Simulation summary

compound & symmetry & functional & remark & enthalpy of mixing ΔH$_{mix}$ from the Pm-3m end members K$_{3}$OI and Cs$_{3}$OI [meV/atom] \\
\hline
CsK$_{2}$OI & P4/mmm & MACE-MPA-0 (machine-learned potential) & doubtful: the cell and its end members may not have kept one structure & 22.36 \\